silicon phosphide, neutral P on the Si site in a sheet, 64-atom cell, P-rich by HSE06 (remark: doubtful: it includes the strain energy of another functional's geometry) → formation energy 1.31 eV
CdZnO2 [R3m], neutral Zn vacancy (site 2 of 2), 32-atom cell by r2SCAN+rVV10 → net spin moment of the cell 2 μB, largest spin moment on one atom 0.449 μB
FeAlGe [I4mm] by LDA → density of states within about 0.4 eV of the Fermi level 0.390 states/eV per atom, spin polarisation near the Fermi level 3.69 %, largest spin moment on one atom 1.089 μB
tetragonal La2AsSb [P4/mmm, No. 123], (110) surface, 15.7 Å film by PET-OMat-S (machine-learned potential) → surface energy 0.47 J/m²
rhombohedral NaLiPbGeCl6 [R3, No. 146] by vdW-DF3-opt2 → mean electron effective mass 1.19 electron masses
orthorhombic Nb3Ru [Immm, No. 71] by optB88-vdW (remark: doubtful: it includes the strain energy of another functional's geometry) → formation energy -0.19 eV per atom
monoclinic Hg3ZrSe2Cl6 [P21/c, No. 14], Ga-for-Hg substitution (site 1 of 2), 16.7% Ga by LDA (remark: doubtful: the moment doesn't fit the electron count, so bands are partly filled on this k-mesh) → net spin moment of the cell 0.654 μB, largest spin moment on one atom 0.132 μB
trigonal LaRuSbO6 [P312, No. 149], (11-20) surface, 5.3 Å film by HSE06 → theoretical band gap 1.60 eV